First-principles data

GaMe3 adsorbed on Si(100)-(2×1), with one Br on each dimer atom, intact molecule, surface coverage 0.85 nm^-2 by r2SCAN+rVV10 (remark: at best metastable, as a reacted form is lower in r2SCAN+rVV10) -> surface deformation energy 0.00 eV, molecular deformation energy on adsorption 0.01 eV, interaction energy (E$_{int}$) of the distorted fragments, adsorbate and surface -0.44 eV, nonlocal correlation contribution to the adsorption energy (dispersion) -0.26 eV
EtSH adsorbed on hydroxylated MgO(111), with 13.1 bridging OH per nm², intact molecule, surface coverage 1.09 nm^-2 by r2SCAN+rVV10 -> surface deformation energy 0.08 eV, molecular deformation energy on adsorption 0.01 eV, interaction energy (E$_{int}$) of the distorted fragments, adsorbate and surface -0.54 eV, nonlocal correlation contribution to the adsorption energy (dispersion) -0.23 eV